Calculated properties

* PO* → O* + P* on Co/Si-terminated CoSi(100): harmonic transition-state theory on optB88-vdW//rev-vdW-DF2 (remark: the same calculation in rev-vdW-DF2 missed its lab check on barriers) log10 of the forward rate constant in s⁻¹ (200 °C) 10.6, log10 of the forward rate constant in s⁻¹ (300 °C) 11.0, log10 of the forward rate constant in s⁻¹ (400 °C) 11.3, log10 of the backward rate constant in s⁻¹ (300 °C, per site at unit coverages) 8.5
* the reaction C2H4* → CH2CH* + H* on Rh(111): harmonic transition-state theory on RPBE//rev-vdW-DF2 log10 of the forward rate constant in s⁻¹ (200 °C) 7.2, log10 of the forward rate constant in s⁻¹ (300 °C) 8.0, log10 of the forward rate constant in s⁻¹ (400 °C) 8.7, log10 of the backward rate constant in s⁻¹ (300 °C, per site at unit coverages) 8.5, log10 of the reaction probability per collision from the gas (300 °C) -3.9
* loss of one H atom from adsorbed COH to the surface, forming CO* and H*, on Si-terminated MoSi₂(112) in the tetragonal phase: harmonic transition-state theory on optB88-vdW//rev-vdW-DF2 (remark: the same calculation in rev-vdW-DF2 missed its lab check on barriers) log10 of the forward rate constant in s⁻¹ (200 °C) 5.6, log10 of the forward rate constant in s⁻¹ (300 °C) 6.9, log10 of the forward rate constant in s⁻¹ (400 °C) 7.8, log10 of the backward rate constant in s⁻¹ (300 °C, per site at unit coverages) 1.4
* the reaction CH3C(CH2)O* → CH3CO* + CH2* on Cu(111): harmonic transition-state theory on rev-vdW-DF2 (remark: this method missed its lab check on barriers) log10 of the forward rate constant in s⁻¹ (200 °C) -3.1, log10 of the forward rate constant in s⁻¹ (300 °C) -0.3, log10 of the forward rate constant in s⁻¹ (400 °C) 1.7, log10 of the backward rate constant in s⁻¹ (300 °C, per site at unit coverages) 10.9
* Al(CH₃CH(CH₂)CH₃)2Cl* → Al(CH₃CH(CH₂)CH₃)Cl* + CH₃CH(CH₂)CH₃* on the Al-terminated Al₃Ta(110) surface: harmonic transition-state theory on r²SCAN+rVV10//rev-vdW-DF2 (remark: the same calculation in rev-vdW-DF2 missed its lab check on barriers; a pose with a barely broken bond is lower) log10 of the forward rate constant in s⁻¹ (200 °C) 10.9, log10 of the forward rate constant in s⁻¹ (300 °C) 11.2, log10 of the forward rate constant in s⁻¹ (400 °C) 11.4
* fragmentation of adsorbed Nb(CH₃)Cl into NbCl and CH₃ adspecies on Si-terminated NbSi₂(101̄2): harmonic transition-state theory on rev-vdW-DF2 (remark: this method missed its lab check on barriers) log10 of the forward rate constant in s⁻¹ (200 °C) 7.2, log10 of the forward rate constant in s⁻¹ (300 °C) 8.3, log10 of the forward rate constant in s⁻¹ (400 °C) 9.0, log10 of the backward rate constant in s⁻¹ (300 °C, per site at unit coverages) 3.3
* formation of Al(Cp)* and N(CH₃)₂* from Al(N(CH₃)₂)(Cp)* over the mixed Al/Co-terminated (110) facet of CoAl: harmonic transition-state theory on rev-vdW-DF2 (remark: this method missed its lab check on barriers) log10 of the forward rate constant in s⁻¹ (200 °C) 0.6, log10 of the forward rate constant in s⁻¹ (300 °C) 2.9, log10 of the forward rate constant in s⁻¹ (400 °C) 4.5, log10 of the backward rate constant in s⁻¹ (300 °C, per site at unit coverages) 5.7
* decomposition of surface-bound CCH₂CH₂CCCH₂CHC to surface-bound CCH₂CH₂CCCHCHC and hydrogen adatom on Ir(111): harmonic transition-state theory on optB88-vdW//rev-vdW-DF2 (remark: the same calculation in rev-vdW-DF2 missed its lab check on barriers) log10 of the forward rate constant in s⁻¹ (200 °C) 3.3, log10 of the forward rate constant in s⁻¹ (300 °C) 5.1, log10 of the forward rate constant in s⁻¹ (400 °C) 6.4, log10 of the backward rate constant in s⁻¹ (300 °C, per site at unit coverages) 3.6
* decomposition of surface-bound CH₂NHCHC to surface-bound CHNHCHC and hydrogen adatom on Ni(111): harmonic transition-state theory on RPBE//rev-vdW-DF2 log10 of the forward rate constant in s⁻¹ (200 °C) 8.6, log10 of the forward rate constant in s⁻¹ (300 °C) 9.4, log10 of the forward rate constant in s⁻¹ (400 °C) 9.9, log10 of the backward rate constant in s⁻¹ (300 °C, per site at unit coverages) 8.1
* the reaction SiHF2* → SiHF* + F* on Si-terminated C54-TiSi2(111): harmonic transition-state theory on rev-vdW-DF2 (remark: this method missed its lab check on barriers) log10 of the forward rate constant in s⁻¹ (200 °C) 8.7, log10 of the forward rate constant in s⁻¹ (300 °C) 9.4, log10 of the forward rate constant in s⁻¹ (400 °C) 9.8, log10 of the backward rate constant in s⁻¹ (300 °C, per site at unit coverages) 10.8
* the reaction Mo(CH3)Cl2* → Mo(CH3)Cl* + Cl* on Mo(110): harmonic transition-state theory on optB88-vdW//rev-vdW-DF2 (remark: the same calculation in rev-vdW-DF2 missed its lab check on barriers) log10 of the forward rate constant in s⁻¹ (200 °C) 12.0, log10 of the forward rate constant in s⁻¹ (300 °C) 12.2, log10 of the forward rate constant in s⁻¹ (400 °C) 12.3, log10 of the backward rate constant in s⁻¹ (300 °C, per site at unit coverages) 4.7
* elementary step AlH(CH₃)₂* → AlH(CH₃)* + CH₃* on Al-terminated γ-phase TiAl(110): harmonic transition-state theory on rev-vdW-DF2 (remark: this method missed its lab check on barriers; only an estimate, as no saddle converged) log10 of the forward rate constant in s⁻¹ (200 °C) 9.3, log10 of the forward rate constant in s⁻¹ (300 °C) 9.9, log10 of the forward rate constant in s⁻¹ (400 °C) 10.3, log10 of the backward rate constant in s⁻¹ (300 °C, per site at unit coverages) 9.8, log10 of the reaction probability per collision from the gas (300 °C) 0.0